{"formula": "CuIn5", "sg": "I4/mcm, No. 140", "xc": "DFT (r2SCAN)", "energy above hull [meV/atom]": 63}
{"formula": "GaAlSbAs", "sg": "R3m", "xc": "HSE06 + SOC", "undoped Seebeck coefficient with scattering by density of states (300 K) [μV/K]": -78, "undoped Seebeck coefficient with scattering by density of states (600 K) [μV/K]": -74, "undoped Seebeck coefficient with scattering by density of states (900 K) [μV/K]": -72}